Simulation summary

Calculations on a Sn dopant on a Si site (Sn_{Si}) in Bi2Si2O7 [C2/m] (1-in-6 replacement) with DFT (LDA) (remark: doubtful: it includes the strain energy of another functional's geometry) yield a substitutional energy of 4.98 eV. With DFT (r2SCAN), we obtain for a neutral vacant Pt site (Va_{Pt}) (5-fold site) in La2Pt3SnSi4 [P-4m2] (30-site supercell, all Δμ = 0 relative to the elemental phases) (remark: doubtful) a formation energy of 2.10 eV. Calculations on Sc6Au5Ag(010) surface [Cmmm] (14.3 Å thick film) with DFT-PBEsol yield a surface energy σ of 1.25 J m-2. With rVV10, we obtain for a Cl dopant on an I site (Cl_{I}) (site 2 of 5) in CdI2 [P-3m1] (1-in-30 replacement) a substitutional energy of -0.44 eV. Calculations on In2Ga2AlP4Sb [Pm] with DFT (r2SCAN) yield an avg. distance from In to its 4 NNs of 2.594 angstrom and an avg. distance from Ga to its 4 NNs of 2.453 angstrom. With DFT-PBEsol, we obtain for zircon-type YbVO4(110) surface (4.9 Å thick film) a net magnetization of 0.17 Bohr magnetons per atom. Calculations on a neutral Rh vacancy (site 1 of 2) in Rh2Pt [Pnma] (24-atom cell, Rh-rich) with hybrid DFT (HSE06) (remark: doubtful: it includes the strain energy of another functional's geometry) yield a formation energy of 1.40 eV. Calculations on Rh5Pt2(100) surface [I4/mmm] (6.7 Å thick film) with r2SCAN+SOC yield a DOS within ~0.2 eV of EF of 1.640 states/eV per atom. Calculations on Ti2IrGe2 [P4/mnc] with HSE03 yield a calculated energy gap of 0.00 eV. With hybrid DFT (HSE06), we obtain for Hf5N4(001) surface [I4/m] (9.1 Å thick film) (remark: doubtful: it includes the strain energy of another functional's geometry) a surface energy σ of 1.60 J m-2. Calculations on Cd2HgSSe2(010) surface [Cmc2_1] (3.7 Å thick film) with DFT-PBEsol yield a surface energy σ of 0.24 J m-2. With hybrid DFT (HSE06), we obtain for Sc2ZrIn(100) surface [I4/mmm] (8.8 Å thick film) (remark: doubtful: it includes the strain energy of another functional's geometry) a surface energy σ of 1.44 J m-2. With MS-PBEl, we obtain for RuCoCu2Al5(010) surface [Imm2] (6.2 Å thick film) a DOS within ~0.2 eV of EF of 0.589 states/eV per atom, a spin polarisation of the electronic states near the Fermi level of -9.16 % and a largest atomic spin magnetic moment of 1.533 μB. With HSE12s, we obtain for KCuTe(11-20) surface [P6_3/mmc] (4.4 Å thick film) a calculated energy gap of 2.79 eV. With HISS, we obtain for InGa2As3(110) surface [C222_1] (16.5 Å thick film) (remark: doubtful: it includes the strain energy of another functional's geometry) a surface energy σ of 1.03 J m-2. With hybrid DFT (HSE06), we obtain for In5GaP3As3 [Pmm2] a calculated largest energy gap near the Fermi level of 0.872 eV and a calculated highest occupied to lowest unoccupied eigenvalue gap of 0.872 eV.